At the r2SCAN+rVV10 level, a freestanding ZnO thin film with (0001) orientation and 6 cation layers derived from the wurtzite structure (P63mc) (2×2 cell, with 3 × (F⁻ added on the positive face and H⁺ added on the negative face) per 36 Å² cell) (remark: not checked against measurements) shows a percentage change from bulk in the separation of cation layers 1 and 2 (labelled from the positively polarised face) of 4.2 %, a percentage change from bulk in the separation of cation layers 2 and 3 (labelled from the positively polarised face) of 1.7 %, a percentage change from bulk in the separation of cation layers 3 and 4 (labelled from the positively polarised face) of 1.5 %, a percentage change from bulk in the separation of cation layers 4 and 5 (labelled from the positively polarised face) of 1.5 % and a percentage change from bulk in the separation of cation layers 5 and 6 (labelled from the positively polarised face) of 1.7 %.
At the r2SCAN+rVV10 level, a free-standing 6-cation-layer (10-11) slab of hexagonal P-3m1 La2O3 (indexed on a 3.9 × 3.9 × 6.1 Å cell, 2×1 cell, with 3 HF taken up on each face per 55 Å² cell) (remark: not checked against measurements) shows a Δd_1,2/d_bulk (cation layers counted from the surface, average of both surfaces) of 5.1 %, a Δd_2,3/d_bulk (cation layers counted from the surface, average of both surfaces) of -2.3 % and a Δd_3,4/d_bulk (cation layers counted from the surface, average of both surfaces) of 1.1 %.
According to r2SCAN+rVV10, a free-standing ZrO2 slab (parent phase: antipolar orthorhombic Pbca, orientation: (211), cation layers: 5) (indexed on a 10.1 × 5.3 × 5.1 Å cell, with 4 × (O replaced by NH) on each face per 91 Å² cell) (remark: not checked against measurements) has a Δd_1,2/d_bulk (cation layers counted from the surface, average of both surfaces) of -0.3 % and a Δd_2,3/d_bulk (cation layers counted from the surface, average of both surfaces) of 0.2 %.